amorphous tin indium gallium oxide (In/(Sn+In+Ga) = 0.24, Ga/(Sn+In+Ga) = 0.18)
functional: r2SCAN+rVV10
remark: a learned potential made the glass
harmonic specific heat at 500 K: 0.452 J g⁻¹ K⁻¹
harmonic specific heat at 600 K: 0.467 J g⁻¹ K⁻¹

amorphous Si₀.₇₄Li₀.₂Ca₀.₀₆Ox
functional: r2SCAN+rVV10
remark: a learned potential made the glass
Born effective charge averaged over Ca atoms: 2.30 e
Born effective charge averaged over Li atoms: 1.04 e
Born effective charge averaged over O atoms: -1.63 e
Born effective charge averaged over Si atoms: 3.14 e

amorphous Ge18Se70Te12
functional: r2SCAN with HSE06's shift
remark: a learned potential made the glass
n(1550 nm): 2.716

amorphous Al₀.₇₂Si₀.₂₂Ba₀.₀₆Ox
functional: r2SCAN+rVV10
remark: a learned potential made the glass; this method failed its lab check; its conductivities tend to be low
Allen–Feldman κ at 100 K: 0.457 W m⁻¹ K⁻¹
Allen–Feldman κ at 150 K: 0.699 W m⁻¹ K⁻¹
Allen–Feldman κ at 200 K: 0.880 W m⁻¹ K⁻¹
Allen–Feldman κ at 250 K: 1.01 W m⁻¹ K⁻¹
Allen–Feldman κ at 400 K: 1.24 W m⁻¹ K⁻¹
Allen–Feldman κ at 500 K: 1.31 W m⁻¹ K⁻¹